Computed values

orthorhombic NaKMg2BiSb (Aem2)
functional: GW (G0W0@r2SCAN)
computed band gap: 1.32 eV

monoclinic LuSc5SiSe3S2 (Cm)
functional: TM
computed band gap: 0.00 eV

trigonal Hf5S6Te4 (P3m1), +2.25% biaxial strain in the (0001) plane
functional: HSE06+D3(BJ)
computed band gap: 0.47 eV

C6H3Cl3 (C2/c), -2.4% biaxial strain in the (001) plane
functional: DSH
computed band gap: 6.62 eV

orthorhombic Ba3Sn2O7 (Cmmm), -2.4% biaxial strain in the (100) plane
functional: HSE06
computed band gap: 3.64 eV

monoclinic FeGe2SeTe2 (C2/m)
functional: TM
computed band gap: 0.00 eV

coesite (SiO2) (C2/c)
functional: mBJ
computed band gap: 8.10 eV
experimental value: SiO2 (amorphous, fused silica): band gap 9.0 eV (298 K)

tetragonal HgRhSi2 (P4/nmm)
functional: HSE06
computed band gap: 0.00 eV

SO2 (P1)
functional: HSE06+D3(BJ)
computed band gap: 4.08 eV

tetragonal CdHgSSe (I-4m2)
functional: PBEsol+D3
computed band gap: 0.00 eV

1T-PtSe2, +0.5% uniaxial strain along [11-20]
functional: r2SCAN+rVV10
computed band gap: 0.00 eV
experimental value: PtSe2 (1T, P-3m1): band gap 0.62 eV (film, bilayer, scanning tunneling spectroscopy)

CaSnC2O6 (R-3), +1.5% biaxial strain in the (0001) plane
functional: GW (G0W0@HSE06)
computed band gap: 6.09 eV